HSE06 predicts that a regular Si-Si bond with added H and NH2 near the interface of nitrided SiO2 on Si(001) (1.2 Å into the Si from interface 1) (remark: one site in one model; a lower structure may be missing; not checked against measurements) has a ΔE_pass vs. H2 and N2 molecules, Fermi level at the Si midgap (exothermic < 0) of -0.86 eV and a passivation reaction energy (negative if exothermic) from NH3 (Fermi level at mid-gap of Si) of 0.25 eV.